AgCu9 [C2/m] / EAM (force field) / volume per atom: 12 Å³/atom
Heusler ScPd2Al [Fm-3m], (110) surface, 11.1 Å film / HSE06 / work function Φ: 3.9 eV
LaHI2, neutral V_La center in a sheet, 64-atom cell / HSEsol / ionization potential: 6.8 eV
Mg2CdSe2Te(100) surface [Cmc2_1], 19.6 Å film / PBEsol / ionization potential: 5.9 eV
Sn3Se4 [C2/m], (110) surface, 11.5 Å film / PBEsol / work function Φ: 4.8 eV
MgZrCu4 [F-43m], neutral Mg_Zr center, 24-atom cell, from the pure elements / GAM / defect formation enthalpy ΔHf: 0.2 eV
Ni8B3C [P422] / PBEsol / formation energy per atom: -0.2 eV atom⁻¹
YPtAg(010) surface [Cmcm], 19.0 Å film / HSE06 / D(E) averaged from about 0.2 eV below to about 0.2 eV above EF: 0.355 states/eV per atom
MgLa2InN [P4/mmm] / PBEsol / D(E) averaged from about 0.4 eV below to about 0.4 eV above EF: 0.475 states/eV per atom
Rb2PdO2 [Immm], (010) surface, 12.3 Å film / HSE06 / calculated Eg^dir: 1.844 eV
Cr2CoGaO6 [R3] / AM05 / maximum spin magnetic moment on a single atom: 2.691 μB
NaIBr2 [P6_3/mmc] / PET-OMat-S (machine-learned potential) / elastic stiffness constant C44: 1.37 GPa / Poisson's ratio (Hill): 0.378
Rh2NiZn3(10-10) surface [P-3m1], 10.8 Å film / BEEF-vdW (remark: doubtful: it includes the strain energy of another functional's geometry) / surface energy σ: 1.8 J/m²
CdGeTeO6 [P312], neutral Te_i center, 27-atom cell / r2SCAN0 / calculated largest Eg near the Fermi energy: 4.046 eV / calculated electronic gap between occupied and empty levels: 4.046 eV
potassium dithiomolybdate(001) surface [C2/c], 4.1 Å film / r2SCAN / electron affinity χ: 3.0 eV
Fe8Co2Si(001) surface [C2/m], 11.9 Å film / PBEsol / surface energy σ: 3.2 J/m²
PtAu3 [P4/mmm], (110) surface, 6.1 Å film / r2SCAN / surface energy σ: 1.3 J/m²
Co4Cu7Al [Cm], neutral V_Co center (next to 1 Al, 4 Co and 7 Cu), 36-atom cell / PBEsol / D(E) averaged from about 0.4 eV below to about 0.4 eV above EF: 0.807 states/eV per atom / electron spin polarization in an energy window around EF: -53.30 % / total spin magnetic moment of the cell: 14.62 μB / maximum spin magnetic moment on a single atom: 1.502 μB
rock-salt potassium bromide / PBEsol / calculated largest Eg near the Fermi energy: 4.328 eV / calculated electronic gap between occupied and empty levels: 4.328 eV [measured: band gap = 7.5 eV (NaCl structure, approximate value)]
NiPtSi2 [Pmn2_1] / LDA (VWN) / D(E) averaged from about 0.4 eV below to about 0.4 eV above EF: 0.292 states/eV per atom
CsTl2NbTe4(100) surface [I-42m], 20.5 Å film / HISS / calculated electronic band gap: 2.0 eV
MoPt2Ag(110) surface [P4/mmm], 5.9 Å film / PET-MAD-S 1.6 (machine-learned potential) / surface energy σ: 2.2 J/m²
Sr3Au2Sn4 [C2/m] / HSE06 / formation energy per atom: -0.6 eV atom⁻¹
Sr3Al2As4 [C2/m] / HSE06 / calculated electronic band gap: 0.8 eV